Simulation summary

r²SCAN predicts that MgZnO2 (Pmc2₁) containing 6.6×10²⁰ cm⁻³ Ga dopants on Zn sites (Ga occupancy of 3.12% of the Zn sites) (ordered alloy, neutral dopants in a periodic supercell, undoped r2SCAN lattice parameters, without SOC) (remark: the same calculation in HSE06 missed its lab check) has a Fermi energy referenced to the VBM of 3.363 eV, a blue shift of the absorption edge of 0.713 eV, an optical (conductivity) effective mass of electrons of 0.438 m₀ and an unscreened Drude plasma energy of 1.44 eV. r²SCAN gives Zn2SnO4 (P4122) doped with Hf on 3.12% of the Zn sites (7.7×10²⁰ cm⁻³) (neutral dopant in a periodic supercell, site coordinated by 6 O, undoped r2SCAN lattice parameters, without SOC) (remark: the same calculation in HSE06 missed its lab check) a Fermi energy referenced to the VBM of 3.332 eV, a blue shift of the absorption edge of 1.320 eV, an optical (conductivity) effective mass of electrons of 0.478 m₀ and an unscreened Drude plasma energy of 2.11 eV. TASK on r2SCAN geometries predicts that Br-doped In2O3 (Ia-3, 4.17% of O sites substituted, 1.9×10²¹ cm⁻³) (periodic neutral impurities, r2SCAN lattice of the undoped host, spin-orbit coupling neglected) (remark: the same calculation in HSE06 missed its lab check) has a Fermi energy referenced to the VBM of 4.202 eV, a blue shift of the absorption edge of 1.567 eV, an optical (conductivity) effective mass of electrons of 0.464 m₀ and an unscreened Drude plasma energy of 2.38 eV. HSE06 on r2SCAN geometries gives cubic ZnS (F-43m) with Br at 3.12% of the S positions and a dopant density of 8.0 × 10²⁰ /cm³ (periodic neutral impurities, r2SCAN lattice of the undoped host, spin-orbit coupling neglected) (remark: this method missed its lab check; the Fermi level is uncertain; the sampled k-points may miss some valleys) a Fermi energy referenced to the VBM of 4.317 eV and a blue shift of the absorption edge of 1.061 eV. HSE06 on r2SCAN geometries predicts that GaAlAs2 (space group P-4m2) with 12.5% of the Al atoms replaced by Si (1.4×10²¹ cm⁻³) (ordered alloy, neutral dopants in a periodic supercell, undoped r2SCAN lattice parameters, without SOC) (remark: this method missed its lab check; the sampled k-points may miss some valleys) has a Fermi energy referenced to the VBM of 2.256 eV, a blue shift of the absorption edge of 0.402 eV, an optical (conductivity) effective mass of electrons of 0.362 m₀ and an unscreened Drude plasma energy of 2.28 eV. TASK on r2SCAN geometries predicts that bulk ZnSe (F-43m) in which Br substitutes for 6.25% of the Se (N_Br = 1.4×10²¹ cm⁻³) (periodic neutral impurities, r2SCAN lattice of the undoped host, spin-orbit coupling neglected) (remark: the same calculation in HSE06 missed its lab check; the sampled k-points may miss some valleys) has a Fermi energy referenced to the VBM of 3.990 eV, a blue shift of the absorption edge of 1.315 eV, an optical (conductivity) effective mass of electrons of 0.435 m₀ and an unscreened Drude plasma energy of 2.09 eV. TASK on r2SCAN geometries predicts that InN (P63mc) with C on 2.78% of the In sites (8.9×10²⁰ cm⁻³) (periodic array of neutral dopants, at the undoped r2SCAN lattice, site symmetry m, no spin-orbit coupling) (remark: the same calculation in HSE06 missed its lab check) has a Fermi energy referenced to the VBM of 1.900 eV, a blue shift of the absorption edge of 1.479 eV, an optical (conductivity) effective mass of electrons of 0.447 m₀ and an unscreened Drude plasma energy of 1.66 eV. TASK on r2SCAN geometries gives InSb (F-43m) with Sn on 3.12% of the In sites (4.5×10²⁰ cm⁻³) (periodic array of neutral dopants, at the undoped r2SCAN+rVV10 lattice, no spin-orbit coupling) (remark: the same calculation in HSE06 missed its lab check; the Fermi level is uncertain; the sampled k-points may miss some valleys) a Fermi energy referenced to the VBM of 1.335 eV and a blue shift of the absorption edge of 1.027 eV. r²SCAN predicts that β-Ga2O3 (C2/m) containing P_Ga defects at 6.3×10²⁰ cm⁻³ (1.67% of all Ga sites) (charge-neutral periodic doping, site bonded to 4 oxygen atoms, cell fixed to the undoped r2SCAN lattice, dopant site symmetry m, no spin-orbit interaction) (remark: the same calculation in HSE06 missed its lab check) has a Fermi energy referenced to the VBM of 4.120 eV, a blue shift of the absorption edge of 1.165 eV, an optical (conductivity) effective mass of electrons of 0.460 m₀ and an unscreened Drude plasma energy of 1.95 eV. LAK on r2SCAN geometries gives bulk BAs (F-43m) in which Se substitutes for 3.12% of the As (N_Se = 1.1×10²¹ cm⁻³) (periodic neutral impurities, r2SCAN lattice of the undoped host, spin-orbit coupling neglected) (remark: the same calculation in HSE06 missed its lab check) a Fermi energy referenced to the VBM of 1.958 eV, an optical (conductivity) effective mass of electrons of 0.403 m₀ and an unscreened Drude plasma energy of 1.98 eV. LAK on r2SCAN geometries gives InN:C (P6_3mc, N_C = 4.5×10²⁰ cm⁻³, substitutional on 1.39% of the In sublattice) (periodic array of neutral dopants, undoped r2SCAN lattice, site symmetry m, no SOC) (remark: the same calculation in HSE06 missed its lab check) a Fermi energy referenced to the VBM of 1.481 eV, a blue shift of the absorption edge of 1.238 eV, an optical (conductivity) effective mass of electrons of 0.336 m₀ and an unscreened Drude plasma energy of 1.35 eV. LAK on r2SCAN geometries gives Al-site-doped AlP (F-43m) with 3.8×10²⁰ Ge atoms per cm³ (1.56% of that sublattice) (periodic neutral impurities, r2SCAN lattice of the undoped host, spin-orbit coupling neglected) (remark: the same calculation in HSE06 missed its lab check; dopant states pin the Fermi level, so the carrier count is an estimate) a Fermi energy referenced to the VBM of 2.499 eV, an optical (conductivity) effective mass of electrons of 0.406 m₀ and an unscreened Drude plasma energy of 0.682 eV. TASK on r2SCAN geometries gives ZnO:La (P6_3mc, N_La = 5.9×10²⁰ cm⁻³, substitutional on 1.39% of the Zn sublattice) (periodic neutral impurities, r2SCAN lattice of the undoped host, spin-orbit coupling neglected) (remark: the same calculation in HSE06 missed its lab check) a Fermi energy referenced to the VBM of 2.853 eV, a blue shift of the absorption edge of 0.880 eV, an optical (conductivity) effective mass of electrons of 0.401 m₀ and an unscreened Drude plasma energy of 1.42 eV. HSE06 on r2SCAN geometries predicts that wurtzite CdSe, space group P6₃mc (No. 186), doped with Br at 2.78% of the Se sites (4.9×10^20 cm^-3) (ordered neutral dopants, r2SCAN+rVV10 lattice parameters of the pristine host, spin-orbit coupling neglected) (remark: this method missed its lab check) has a Fermi energy referenced to the VBM of 2.605 eV, a blue shift of the absorption edge of 1.205 eV, an optical (conductivity) effective mass of electrons of 0.315 m₀ and an unscreened Drude plasma energy of 1.46 eV. r²SCAN predicts that In-site-doped InSb (F-43m) with 4.5×10²⁰ Si atoms per cm³ (3.12% of that sublattice) (ordered neutral dopants, r2SCAN+rVV10 lattice parameters of the pristine host, spin-orbit coupling neglected) (remark: the same calculation in HSE06 missed its lab check; the Fermi level is uncertain; the doped cell's gap is inverted; the sampled k-points may miss some valleys) has a Fermi energy referenced to the VBM of 0.999 eV and a blue shift of the absorption edge of 0.967 eV. TASK on r2SCAN geometries gives hexagonal ZnO (P63mc) with V substituting for 6.25% of the Zn atoms (2.6×10²¹ cm⁻³) (periodic neutral impurities, r2SCAN lattice of the undoped host, spin-orbit coupling neglected) (remark: the same calculation in HSE06 missed its lab check; the band is ill-defined, so it's taken as rigid; the Fermi level is uncertain; dopant states pin the Fermi level, so the carrier count is an estimate) a Fermi energy referenced to the VBM of 3.553 eV and a blue shift of the absorption edge of 1.670 eV.